## wurtzite GaN (space group P63mc), Zn substituting for Ga paired with a N vacancy defect, charge +1, spin 1/2, about Cs symmetry, nucleus: Ga with 4 N at 1.93 to 1.98 Å, 3.07 Å from the atom with the most spin, mean of 2 alike
DD-PBE0 on HSE06 geometries results
remark: this charge is never the stable one
CQ(⁶⁹Ga): 10.0 MHz
spin density integrated over the atom's Voronoi cell: 0.004 electrons